Task: estimate the HSE06 on r2SCAN geometries result for an O atom (bonded to 4 In; 3.36 Å from the defect) at an O vacancy (charge +2; the missing O was bonded to 3 In; nearest metals In at 2.3 Å, In at 2.7 Å, In at 2.8 Å, Zn at 2.9 Å and Zn at 3.0 Å) in amorphous In-Zn-O with In:Zn = 2:1 (remark: such values missed their lab check; a learned potential made the glass; includes a lasting rearrangement of the glass).
Answer: NQCC C_Q for ¹⁷O 3.09 MHz

Q: What does PBEsol ΔSCF on r2SCAN+rVV10 geometries give for a C atom (bonded to 3 H and N; 2.3 Å above the adsorbate-free surface's top heavy atom) of intact adsorbed HfCp(NMe2)3 on clean (010) surface of β-Ga2O3 (areal coverage of 0.73 per square nanometer) (remark: its lab check passed, but had no case like this; the surface is metastable, as it has a lower form; partly dissociated, with a bond stretched by over 18%; a bond of the surface opens)?
A: The binding energy E_b of the carbon 1s level with respect to the vacuum level of the surface without adsorbates (calibrated to one measured line) is 290.46 eV.

Q: What does RPBE ΔSCF on r2SCAN+rVV10 geometries give for an Al atom (bonded to 3 N, and to 3 Rh of the surface) of intact adsorbed Al(NMe2)3 on pristine Rh(111) (areal coverage of 1.01 per square nanometer) (remark: its lab check passed, but had no case like this; its calibration, in a metal, may not carry over)?
A: The Al 2p3/2 core-level binding energy (CLBE, Fermi-level reference, aligned to one measured peak) is 73.37 eV.

Task: estimate the non-spin-polarized r2SCAN+rVV10//rev-vdW-DF2 result for MoI* + H* → Mo* + HI* on Mo(111) (remark: the same calculation in rev-vdW-DF2 missed its lab check; these minima needn't be the lowest).
Answer: intrinsic forward barrier from the minimum immediately before the transition state 2.732 eV and intrinsic reverse barrier from the local minimum adjoining the transition state on the product side 0.020 eV

Q: What does HISS give for a vacancy of Ti in anatase TiO2 (I41/amd) (net spin 0 μB at charge -2 and 1 μB at charge -3, in a metastable form at charge -2) (remark: one charge is never the lowest (negative U); a lower electronic state was found; one vibration describes it poorly; from an extrapolated curve; such values missed their lab check)?
A: The Huang–Rhys S of the final charge state -3 after a vertical transition at the geometry of charge state -2 is 110.

Task: estimate the HSE06 on r2SCAN geometries result for an O atom (neighbours In at 2.05 Å (which has 5 O), In at 2.09 Å (5 O), In at 2.19 Å (5 O); 2.44 Å from the defect) at interstitial H (charge -1; as H on metal; nearest metals In at 1.8 Å, In at 1.9 Å, In at 2.9 Å, In at 3.2 Å and In at 3.3 Å) in amorphous In-Ga-O with In:Ga = 3:1 (remark: such values missed their lab check; a learned potential made the glass; usually not the lowest form at this charge).
Answer: NQCC C_Q for ¹⁷O 5.15 MHz and EFG tensor asymmetry 0.77

Task: estimate the RPBE result for Mg at the coincidence interface of Ir(111) with Ti-terminated TiN(111) (one solute atom per 1.02 nm², matched at 16:13 surface cells, rotated by 13.9°, TiN strained by 0.8% and 0.8%) (remark: the same calculation in r2SCAN missed its lab check; an idealized interface, with no sites tried inside the TiN; the conductor would break within itself first).
Answer: free-surface minus interface segregation energy per solute atom (Rice-Wang, negative = embrittling), with the solute on the Ir fracture surface -0.72 eV

Task: estimate the r2SCAN meta-GGA result for amorphous indium tungsten oxide (In:W = 5:1 in atomic ratio) with interstitial hydrogen (charge -1, H bonded to an O whose In neighbours lie at 2.26, 2.28, 2.39 Å, next O at 2.0 Å from the H) (remark: a learned potential made the glass; this method's wavenumbers just missed their lab check).
Answer: O-H stretching mode frequency (harmonic) 3420 cm^-1, R_O-H 0.983 Å and net charge on H by Bader partitioning 0.59 e